First-principles data

Formula; System; Method; Remark; ν̃_harm of the band's lowest-wavenumber component [cm-1]; Highest harmonic frequency in the band [cm-1]
pristine Ru(0001); band of the C-C stretch of CH3 bonded to C (2 modes per cell) at the reacting site after the step ZnEt2 → ZnEt* + Et*, in-plane cell area of 1.0 nm²; r2SCAN+rVV10; "such values missed their lab check in r2SCAN+rVV10; the product may have lower forms"; 972; 1002
α-cristobalite SiO2(101) slab bearing 4.9 single silanols (≡Si-OH) per square nanometer of surface; "band of the C-H stretch of CH bonded to two C and Hf (mixed with the O-H stretch of hydrogen-bonded OH bonded to Si; 11 modes per cell) at the reacting site after the step O-Hf(C5H5)2Cl* + H2O → O-Hf(C5H5)2(OH)* + HCl (earlier: HfCp2Cl2 binds at O-H and loses Cl as HCl), in-plane cell area of 1.6 nm²"; r2SCAN+rVV10; "such values missed their lab check in r2SCAN+rVV10; the product may have lower forms"; 3198; 3251